First-principles data

near-interface N_O in an a-SiO₂/a-InGaZnO₄ stack, 1.3 Å into the amorphous InGaZnO4 from interface 1 | r²SCAN (remark: one site in one model; the glass itself may hold the carrier; the same calculation in HSE06 missed its lab check) | thermodynamic transition level ε(0/-1) relative to the valence band maximum of amorphous InGaZnO₄: 1.31 eV
C on O's site near the interface of amorphous HfO2 on amorphous InGaZnO4, 0.9 Å into the amorphous InGaZnO4 from interface 1 | TASK (remark: one site in one model; one charge is only metastable; includes a wider rearrangement of the stack; the same calculation in HSE06 missed its lab check) | thermodynamic transition level ε(+4/+3) relative to the valence band maximum of amorphous InGaZnO₄: 3.73 eV | thermodynamic transition level ε(+2/+1) relative to the valence band maximum of amorphous InGaZnO₄: 3.56 eV
N on O's site with added F near the interface of amorphous Al2O3 on amorphous InGaZnO4, 6.5 Å into the amorphous InGaZnO4 from interface 1 | HSE (remark: one site in one model; a metastable level; includes a wider rearrangement of the stack; its depth differs with its charge; this method missed its lab check) | thermodynamic transition level ε(+3/+2) relative to the valence band maximum of amorphous InGaZnO₄: 1.58 eV | thermodynamic transition level ε(-1/-2) relative to the valence band maximum of amorphous InGaZnO₄: 1.34 eV